{"compound": "(101) face of low cristobalite (SiO2) bearing 4.9 F atoms per nm²", "system": "etch step (*O)3SiF + Cl(g) → (*O)2SiClF + *O• (Cl• breaking the Si-O back bond, from the Si side), periodic slab with a lateral area of 1.63 nm²", "method": "transition-state theory on HSE06-D3(BJ)//r2SCAN+rVV10 with a ωB97M-V cluster correction", "remark": "r2SCAN+rVV10 missed its lab check on barriers; a lower path may exist; semilocal DFT tends to lower or remove radicals' barriers; without the halogen atom's spin-orbit coupling", "log10 of the rate of passage through the TS in s⁻¹ per free site from the gas-phase reactant at 1 Torr and 25 °C": -22.1, "log10 of the rate of passage through the TS in s⁻¹ per free site from the gas-phase reactant at 1 Torr and 250 °C": -10.7, "log10 of the rate of passage through the TS in s⁻¹ per free site from the gas-phase reactant at 1 Torr and 600 °C": -4.6}
{"compound": "Si(110), with one H on each top Si atom", "system": "etch step (*Si)(*SiH)2Si(OH) + H2O(g) → (*Si)(*SiH)Si(OH)2 + *SiH2 (H2O breaking the Si-Si chain bond), 1.25 nm² cell", "method": "transition-state theory on r2SCAN+rVV10", "remark": "this method missed its lab check on barriers", "log10 of the rate of passage through the TS in s⁻¹ per free site from the gas-phase reactant at 1 Torr and 25 °C": -26.6, "log10 of the rate of passage through the TS in s⁻¹ per free site from the gas-phase reactant at 1 Torr and 250 °C": -14.3, "log10 of the rate of passage through the TS in s⁻¹ per free site from the gas-phase reactant at 1 Torr and 600 °C": -7.6, "log10 of the elementary-step rate constant in s⁻¹ from the adsorbed state at T = 25 °C": -22.7, "log10 of the elementary-step rate constant in s⁻¹ from the adsorbed state at T = 250 °C": -8.3, "log10 of the elementary-step rate constant in s⁻¹ from the adsorbed state at T = 600 °C": -0.5}